ytterbium chromium antimonide (YbCrSb) (space group P4/nmm) / r2SCAN+rVV10 / net magnetic moment μ 0.00 Bohr magnetons per atom
barium manganese oxide (BaMnO$_2$) (space group Cmce) / r2SCAN+U / computed VBM–CBM gap 1.61 eV
MoNaOF$_2$ (space group C2/c) / r2SCAN / average volume per atom 12.5 Å³/atom
rubidium tetrafluoroborate (space group I4$_1$/amd) / DD-r2SCANH with spin-orbit coupling / computed VBM–CBM gap 14.69 eV